O absorbed interstitially beneath the Si-terminated (021) surface of C49 TiSi2, axes a < c < b, the most weakly bound atom of an adsorbed layer of 4.9 O atoms/nm² (4 per cell), with the others left on the surface, most stable site up to 2.37 Å deep | rev-vdW-DF2 (remark: the real surface would probably be partly covered by its own adatoms) | maximum displacement of a substrate atom due to all O atoms in the supercell: 0.80 Å | host deformation energy E_def (per cell, all O atoms combined): 3.10 eV
atomic O on the Ru(10-11) surface, the most weakly bound atom of an adsorbed layer of 10.6 O atoms/nm² (7 per cell), with the others left on the surface, most stable site | rev-vdW-DF2 | maximum displacement of a substrate atom due to all O atoms in the supercell: 0.16 Å | host deformation energy E_def (per cell, all O atoms combined): 0.67 eV
F at a subsurface interstitial site of Si-terminated Mo3Si(110), the most weakly bound atom of an adsorbed layer of 10.3 F atoms/nm² (7 per cell), with the others left on the surface, most stable site 2.15 to 4.3 Å deep | rev-vdW-DF2 | maximum displacement of a substrate atom due to all F atoms in the supercell: 0.52 Å | host deformation energy E_def (per cell, all F atoms combined): 3.58 eV
P at a subsurface interstitial site of Al-terminated Al3Ti(110), 1.4 P atoms/nm², most stable site up to 2.15 Å deep | rev-vdW-DF2 (remark: a host atom moved far off its site; metastable, as a structure with a displaced host atom lies over 1 eV lower) | maximum host-atom displacement: 1.37 Å | host-lattice distortion energy E_dist: 2.83 eV
inward-diffusion transition state of Cl at the Si-terminated tetragonal WSi2(112) surface, 1.2 Cl atoms/nm², between its most stable site on the surface and that 2.15 to 4.3 Å deep | rev-vdW-DF2 (remark: the saddle leads to a state with a displaced host atom) | maximum host-atom displacement: 1.54 Å | host-lattice distortion energy E_dist: 6.26 eV
transition state of chlorine in-diffusion at the silicon-terminated TaSi2(10-12) surface, 1.0 Cl atoms/nm², between its most stable site on the surface and that up to 2.15 Å deep | rev-vdW-DF2 (remark: the saddle leads to a state with a displaced host atom) | maximum host-atom displacement: 2.56 Å | host-lattice distortion energy E_dist: 6.03 eV
transition state of N penetration into the ferromagnetic Co(0001) surface, the most weakly bound atom of an adsorbed layer of 10.5 N atoms/nm² (5 per cell), with the others left on the surface, between its most stable site up to 2.15 Å deep and that 2.15 to 4.3 Å deep | rev-vdW-DF2 | maximum displacement of a substrate atom due to all N atoms in the supercell: 0.42 Å | host deformation energy E_def (per cell, all N atoms combined): 2.01 eV
W(100) with subsurface interstitial Cl, 1.2 Cl atoms/nm², most stable site 2.15 to 4.3 Å deep | rev-vdW-DF2 | maximum host-atom displacement: 0.90 Å | host-lattice distortion energy E_dist: 5.39 eV
F at a subsurface interstitial site of Sc-terminated ScSi(010), axes c < a < b, the most weakly bound atom of an adsorbed layer of 10.3 F atoms/nm² (6 per cell), with the others left on the surface, most stable site up to 2.15 Å deep | rev-vdW-DF2 (remark: metastable, as a structure with another adatom moved lies lower) | maximum displacement of a substrate atom due to all F atoms in the supercell: 2.01 Å | host deformation energy E_def (per cell, all F atoms combined): 6.67 eV
the transition state for diffusion of H into the Rh(100) surface, the most weakly bound atom of an adsorbed layer of 10.4 H atoms/nm² (6 per cell), with the others left on the surface, between its most stable site on the surface and that up to 2.15 Å deep | rev-vdW-DF2 (remark: the saddle leads to a state with another adatom moved) | maximum displacement of a substrate atom due to all H atoms in the supercell: 0.36 Å | host deformation energy E_def (per cell, all H atoms combined): 0.54 eV